Calculations on Zr3Sc on amorphous SiO2 with r²SCAN (remark: a learned potential made the glass) yield a WF_eff of 3.59 eV, a Φm of the separated electrode of 3.14 eV and an unrelaxed W_sep of 3.45 J/m2. Calculations on a-Al₂O₃ with a Sr₃Pd overlayer with r²SCAN (remark: a learned potential made the glass; this method failed a lab check: effective work function on HfO₂) yield a WF_eff of 3.21 eV. With r²SCAN, we obtain for a-Al₂O₃ with a Zr overlayer (remark: a learned potential made the glass; this method failed a lab check: effective work function on HfO₂) a WF_eff of 3.66 eV. With r²SCAN, we obtain for a-SiO₂ with a MgMo overlayer (remark: a learned potential made the glass) a WF_eff of 3.41 eV, a Φm of the separated electrode of 3.34 eV and an unrelaxed W_sep of 1.39 J/m2. Calculations on Hf3Nb on amorphous ZrO2 with r²SCAN (remark: a learned potential made the glass; this method failed a lab check: effective work function on HfO₂) yield a WF_eff of 3.69 eV. Calculations on Nb on amorphous HfSiO4 with r²SCAN (remark: a learned potential made the glass; this method failed a lab check: effective work function on HfO₂) yield a WF_eff of 4.01 eV. Calculations on a-ZrO₂ with an Au₃Ba overlayer with r²SCAN (remark: a learned potential made the glass; this method failed a lab check: effective work function on HfO₂) yield a WF_eff of 3.61 eV. Calculations on a-HfO₂ with a TaTi overlayer with r²SCAN (remark: a learned potential made the glass; this method failed a lab check: effective work function on HfO₂) yield a WF_eff of 3.74 eV. With r²SCAN, we obtain for CoPd on amorphous HfO2 (remark: a learned potential made the glass; this method failed a lab check: effective work function on HfO₂) a WF_eff of 4.68 eV. Calculations on Mn3Ru on amorphous HfSiO4 with r²SCAN (remark: a learned potential made the glass; this method failed a lab check: effective work function on HfO₂) yield a WF_eff of 4.50 eV. With r²SCAN, we obtain for TiZr on amorphous HfO2 (remark: a learned potential made the glass; this method failed a lab check: effective work function on HfO₂) a WF_eff of 3.57 eV. Calculations on a-Al₂O₃ with a NbSi overlayer with r²SCAN (remark: a learned potential made the glass; this method failed a lab check: effective work function on HfO₂) yield a WF_eff of 4.11 eV. Calculations on a-HfO₂ with a SrV overlayer with r²SCAN (remark: a learned potential made the glass; this method failed a lab check: effective work function on HfO₂) yield a WF_eff of 3.31 eV. Calculations on a-ZrO₂ with a W₃Cr overlayer with r²SCAN (remark: a learned potential made the glass; this method failed a lab check: effective work function on HfO₂) yield a WF_eff of 4.02 eV. Calculations on a-HfSiO₄ with a Tl overlayer with r²SCAN (remark: a learned potential made the glass; this method failed a lab check: effective work function on HfO₂) yield a WF_eff of 3.85 eV. Calculations on MoSi on amorphous HfO2 with r²SCAN (remark: a learned potential made the glass; this method failed a lab check: effective work function on HfO₂) yield a WF_eff of 4.04 eV. Calculations on a-HfSiO₄ with an Ag overlayer with r²SCAN (remark: a learned potential made the glass; this method failed a lab check: effective work function on HfO₂) yield a WF_eff of 4.17 eV. With r²SCAN, we obtain for a-ZrO₂ with a Pd₃Co overlayer (remark: a learned potential made the glass; this method failed a lab check: effective work function on HfO₂) a WF_eff of 4.80 eV. Calculations on Sn3Zn on amorphous ZrO2 with r²SCAN (remark: a learned potential made the glass; this method failed a lab check: effective work function on HfO₂) yield a WF_eff of 4.21 eV. With r²SCAN, we obtain for a-SiO₂ with a Cu₃Cd overlayer (remark: a learned potential made the glass) a WF_eff of 3.79 eV, a Φm of the separated electrode of 4.08 eV and an unrelaxed W_sep of 0.199 J/m2. Calculations on AlPb on amorphous HfO2 with r²SCAN (remark: a learned potential made the glass; this method failed a lab check: effective work function on HfO₂) yield a WF_eff of 3.64 eV. Calculations on TaN on amorphous Al2O3 with r²SCAN (remark: a learned potential made the glass; this method failed a lab check: effective work function on HfO₂) yield a WF_eff of 3.75 eV. Calculations on Ca3Ni on amorphous HfO2 with r²SCAN (remark: a learned potential made the glass; this method failed a lab check: effective work function on HfO₂) yield a WF_eff of 3.26 eV. With r²SCAN, we obtain for a-SiO₂ with an AlPt overlayer (remark: a learned potential made the glass) a WF_eff of 3.94 eV, a Φm of the separated electrode of 4.43 eV and an unrelaxed W_sep of 0.635 J/m2. Calculations on a-HfSiO₄ with an Ir overlayer with r²SCAN (remark: a learned potential made the glass; this method failed a lab check: effective work function on HfO₂) yield a WF_eff of 5.17 eV. Calculations on a-ZrO₂ with a V overlayer with r²SCAN (remark: a learned potential made the glass; this method failed a lab check: effective work function on HfO₂) yield a WF_eff of 3.88 eV. Calculations on a-Al₂O₃ with a Pt₃Ir overlayer with r²SCAN (remark: a learned potential made the glass; this method failed a lab check: effective work function on HfO₂) yield a WF_eff of 5.33 eV. With r²SCAN, we obtain for a-HfSiO₄ with a Ni overlayer (remark: a learned potential made the glass; this method failed a lab check: effective work function on HfO₂) a WF_eff of 4.46 eV. With r²SCAN, we obtain for a-SiO₂ with a Ta₃Sc overlayer (remark: a learned potential made the glass) a WF_eff of 3.62 eV, a Φm of the separated electrode of 3.13 eV and an unrelaxed W_sep of 3.37 J/m2. Calculations on Ir3Ba on amorphous HfO2 with r²SCAN (remark: a learned potential made the glass; this method failed a lab check: effective work function on HfO₂) yield a WF_eff of 3.77 eV. Calculations on a-HfO₂ with an AuBa overlayer with r²SCAN (remark: a learned potential made the glass; this method failed a lab check: effective work function on HfO₂) yield a WF_eff of 3.28 eV. With r²SCAN, we obtain for Mo3Ag on amorphous HfO2 (remark: a learned potential made the glass; this method failed a lab check: effective work function on HfO₂) a WF_eff of 3.86 eV.